DFT results

When Nb2Se2ICl (Imm2, no. 44) is calculated with r²SCAN+rVV10, the volume is 24 Å³/atom.
We ran r²SCAN+rVV10 on Cs4RhO4 (I4/m) and found that its volume is 24 Å³/atom.
We ran r2SCAN on AgCu5Pd4 (P4/mmm, no. 123) and found that its volume is 13 Å³/atom.
When SrCa2YAu4 (R-3m) is calculated with r2SCAN, the volume is 24 Å³/atom.